Formula	Symmetry	System	Theory	Result
BaY2O4	Pnma	-	DFT-r2SCAN	ΔH_f -3.58 eV per atom
AgCu2TaSe4	P-42m	V on Ta's site	r2SCAN+rVV10 with HSE06 band edges	(0/-) defect level above the top of the valence band 1.72 eV; (0/-) defect level below the bottom of the conduction band 0.59 eV
Bi3(TeO6)(BO3)	P6_3, No. 173	electron trapped by its own lattice distortion	DFT-r2SCAN	trapping energy E_trap 0.74 eV; E_c − E_t 2.24 eV; lattice distortion energy 1.50 eV
Ca4Ir0.5Pt0.5O6	R-3c, No. 167	randomly mixed alloy	DFT-r2SCAN	average first-neighbour Ir–O interatomic distance 2.03 Å; average first-neighbour Pt–O interatomic distance 2.03 Å